Simulation summary

| crystal | case | theory | remark | result | expt. |
|---|---|---|---|---|---|
| Al0.5Zr0.5O1.07N0.46/GaN gate stack | - | r²SCAN with hybrid band edges | a learned potential made the glass; this method failed a lab check: barrier for electrons | conduction band discontinuity ΔE_c (positive if higher in Al0.5Zr0.5O1.07N0.46) 1.127 eV | - |
| Ti5Si3/Ga2AsSb(110) stack | - | r²SCAN with HSE06 band edges | this method failed a lab check: a barrier's change between two contacts on one III–V crystal; this method failed a lab check: a barrier's change between two nitrides or other such compounds on Si or Ge | electron injection barrier 0.07 eV; hole injection barrier 0.34 eV | - |
| Pt3In/ZnS(110) stack | - | r²SCAN with HSE06 band edges | this method failed its lab check | electron injection barrier 1.78 eV; hole injection barrier 1.58 eV | - |
| Ga in place of Si at the interface of Er3Si5(11-21) on Si(001) | 1.69×10¹⁴ per cm² | r2SCAN | an idealized interface; this method failed its lab check | n-type SBH 0.55 eV; hole Schottky barrier height 0.23 eV | - |
| LaIr2/Ge(001) stack | - | r²SCAN with HSE06 band edges | this method failed its lab check | electron injection barrier 0.36 eV; hole injection barrier 0.30 eV | - |
| single-layer MoS2 in contact with Tl(0001) | - | r²SCAN+rVV10 with HSE06 band edges | this method failed a lab check: a barrier's change between two contacts, against spectra | electron injection barrier 0.219 eV; hole injection barrier 1.858 eV | - |
| tetragonal NbAs(001)/orthorhombic Ge2ON2(010) interface | - | r²SCAN+rVV10 with HSE06 band edges | this method failed a lab check: a barrier's change between two metals on one substrate | electron injection barrier 2.12 eV; hole injection barrier 2.34 eV | - |
| tetragonal TaP(001)/orthorhombic MgGeN2(100) interface | - | r²SCAN+rVV10 with HSE06 band edges | this method failed a lab check: a barrier's change between two metals on one substrate | electron injection barrier 1.34 eV; hole injection barrier 2.83 eV | - |
| CuAu(101)–orthorhombic perovskite-type CaTiO3(100) interface | - | r²SCAN+rVV10 with HSE06 band edges | - | electron injection barrier 0.57 eV | - |
| CrB2/c-BN(001) stack | - | r²SCAN with HSE06 band edges | this method failed its lab check | electron injection barrier 2.78 eV; hole injection barrier 3.00 eV | - |
| Fm-3m Ir(100) on P42/mnm FeGa3(001) | - | r²SCAN+rVV10 with HSE06 band edges | this method failed a lab check: a barrier's change between two metals on one substrate | electron injection barrier 0.58 eV; hole injection barrier 0.34 eV | - |
| single-layer SnS in contact with Bi(01-12) | - | r²SCAN+rVV10 with HSE06 band edges | this method failed a lab check: a barrier's change between two contacts, against spectra | electron injection barrier 0.986 eV; hole injection barrier 1.152 eV | - |
| Ni2Si/3C-SiC(001) stack | - | r²SCAN with HSE06 band edges | this method failed its lab check | electron injection barrier 0.56 eV; hole injection barrier 1.66 eV | Ni2Si on SiC (4H): Schottky barrier for electrons 1.6 eV (film, (0001) face, n-type, silicide formed from Ni at 700 C, I-V), Schottky barrier for holes 0.75 eV (Al-implanted p-type, 1e20 cm-3, annealed ohmic contact, thermionic field emission analysis, contact resistivity vs temperature) |
| Bi(0001)–rhombohedral trifluoride-type AlF3(11−20) interface | - | r²SCAN+rVV10 with HSE06 band edges | - | electron injection barrier 1.71 eV | - |
| NaCl-type HoAs(100)/cubic RuSi(100) interface | - | r²SCAN+rVV10 with HSE06 band edges | this method failed a lab check: a barrier's change between two metals on one substrate; 4f levels left out | electron injection barrier 0.43 eV; hole injection barrier 0.26 eV | - |
| LaZn4 on 6H-SiC(0001) | - | r²SCAN with HSE06 band edges | this method failed its lab check | electron injection barrier 0.89 eV; hole injection barrier 2.01 eV | - |
| Tl/AlGaAs2(110) stack | - | r²SCAN with HSE06 band edges | this method failed a lab check: a barrier's change between two contacts on one III–V crystal; this method failed a lab check: a barrier's change between two nitrides or other such compounds on Si or Ge | electron injection barrier 0.98 eV; hole injection barrier 0.76 eV | - |
| ErAu2/4H-SiC(000-1) stack | - | r²SCAN with HSE06 band edges | this method failed its lab check; 4f levels left out | electron injection barrier 2.40 eV; hole injection barrier 0.73 eV | - |
| Au(001)–pseudobrookite-type Ta3N5(110) interface | - | r²SCAN+rVV10 with HSE06 band edges | - | electron injection barrier 0.61 eV | - |
| hexagonal Ho(10-10)/SiO2(101) (P4_32_12) interface | - | r²SCAN+rVV10 with HSE06 band edges | this method failed a lab check: a barrier's change between two metals on one substrate; 4f levels left out | electron injection barrier 2.14 eV; hole injection barrier 5.45 eV | - |
| CoSi2/CdSe(0001) stack | - | r²SCAN with HSE06 band edges | this method failed a lab check: a barrier's change between two contacts on one III–V crystal; this method failed a lab check: a barrier's change between two nitrides or other such compounds on Si or Ge | electron injection barrier 0.35 eV; hole injection barrier 1.06 eV | - |
| 1T-PdTe2(0001)/orthorhombic Cs2S3(110) interface | - | r²SCAN+rVV10 with HSE06 band edges | this method failed a lab check: a barrier's change between two metals on one substrate | electron injection barrier 1.92 eV; hole injection barrier 0.49 eV | - |
| MgAg/α-Ga2O3(0001) stack | - | r²SCAN with HSE06 band edges | this method failed its lab check | electron injection barrier -0.01 eV; hole injection barrier 4.64 eV | - |
| R-3m Sb(0001) on R-3m BaTiF6(11-20) | - | r²SCAN+rVV10 with HSE06 band edges | this method failed a lab check: a barrier's change between two metals on one substrate | electron injection barrier 0.65 eV; hole injection barrier 5.99 eV | - |